RPBE//rev-vdW-DF2 predicts that the surface step CH3CH2OH* + Cl* → CH3CH2O* + HCl* on the (110) face of molybdenum (remark: not checked against measurements) has an energy of reaction with all species adsorbed separately of 0.86 eV.